Within r²SCAN+D4, Bi₂SeS₂ in No. 62 is found to have a ΔH_f of -0.44 eV atom⁻¹.
PrFe₄B₄ in No. 86 was studied in r²SCAN, where its ΔH_f equals -0.28 eV atom⁻¹.
Within r²SCAN+rVV10, In₄BiAs₃ in No. 215 is found to have a ΔH_f of -0.24 eV atom⁻¹.
Within r²SCAN+rVV10, In₅P₃S₃ in No. 8 is found to have a ΔH_f of -0.50 eV atom⁻¹.
Hf₂NiGa₃ in No. 166 was studied in r²SCAN, where its ΔH_f equals -0.53 eV atom⁻¹.
Within r²SCAN, AgBC4N4 in P-43m is found to have a ΔH_f of 0.30 eV atom⁻¹.
NiAs-type beryllium selenide was studied in r²SCAN, where its ΔH_f equals -0.37 eV atom⁻¹.
magnesium orthotellurate in No. 148 was studied in r²SCAN, where its ΔH_f equals -2.34 eV atom⁻¹.
Within r²SCAN, Nb2GaC MAX phase in P63/mmc is found to have a ΔH_f of -0.60 eV atom⁻¹.
La₉In₃O₂ in No. 164 was studied in r²SCAN, where its ΔH_f equals -1.19 eV atom⁻¹.
Within r²SCAN, PbAl2O4 in Ama2 is found to have a ΔH_f of -2.71 eV atom⁻¹.
Within r²SCAN, Sc₂CuAl₃ in No. 166 is found to have a ΔH_f of -0.52 eV atom⁻¹.
CaAgSi₂ in No. 63 was studied in r²SCAN, where its ΔH_f equals -0.26 eV atom⁻¹.
Within r²SCAN, Zr₂Se in No. 194 is found to have a ΔH_f of -1.02 eV atom⁻¹.
Within r²SCAN, manganese diboride in No. 191 (without spin polarization) is found to have a ΔH_f of 0.02 eV atom⁻¹. In experiments on MnB2 (P6/mmm), the formation enthalpy is -94.2 kJ/mol (298 K).
YZr₄N₄ in No. 12 was studied in r²SCAN, where its ΔH_f equals -1.73 eV atom⁻¹.
HfTi₃ in No. 194 was studied in r²SCAN, where its ΔH_f equals 0.03 eV atom⁻¹.
Within r²SCAN, Mn5Ge3 in P63/mcm is found to have a ΔH_f of -0.19 eV atom⁻¹.
Within r²SCAN, Ti₃C₂ in No. 164 (without spin polarization) is found to have a ΔH_f of -0.85 eV atom⁻¹.
calcium iodide in No. 164 was studied in r²SCAN+rVV10, where its ΔH_f equals -1.85 eV atom⁻¹. Experiment gives it a formation enthalpy of -533.5 kJ/mol (single crystal, 298 K).
Th₂Si in No. 140 was studied in r²SCAN, where its ΔH_f equals -0.55 eV atom⁻¹.
Within r²SCAN, SrCd₂Ga₂ in No. 139 is found to have a ΔH_f of -0.41 eV atom⁻¹.
thorium silicate in No. 14 was studied in r²SCAN, where its ΔH_f equals -3.61 eV atom⁻¹. Experimentally, it has a formation enthalpy of -2110.8 kJ/mol (huttonite, 298.15 K).
CaO₃ in No. 41 was studied in r²SCAN+rVV10, where its ΔH_f equals -1.60 eV atom⁻¹.
Within r²SCAN, B33 nitinol is found to have a ΔH_f of -0.40 eV atom⁻¹. In the lab, TiNi (B2, Pm-3m) shows a formation enthalpy of -67.7 kJ/mol (298.15 K, calorimetry).
Within r²SCAN, dolomite-type barium titanium borate is found to have a ΔH_f of -3.05 eV atom⁻¹.
Within r²SCAN, tetragonal silicon disulfide in No. 122 is found to have a ΔH_f of -0.74 eV atom⁻¹. When SiS2 (Ibam) is measured, the formation enthalpy is -250.6 kJ/mol (298 K).
Within r²SCAN+rVV10, La2SnSe in R-3m is found to have a ΔH_f of -1.58 eV atom⁻¹.
A15 Mo₃Al in No. 223 was studied in r²SCAN, where its ΔH_f equals -0.26 eV atom⁻¹.
MnAl₃ in No. 139 was studied in r²SCAN, where its ΔH_f equals -0.22 eV atom⁻¹. In the lab, MnAl3 (phase not stated) shows a formation enthalpy of -15.3 kcal/mol (298 K).
Y₂Ni₃Si₅ in No. 72 was studied in r²SCAN, where its ΔH_f equals -0.81 eV atom⁻¹.
Within r²SCAN+rVV10, Ti₅CuBi₃ in No. 193 is found to have a ΔH_f of -0.25 eV atom⁻¹.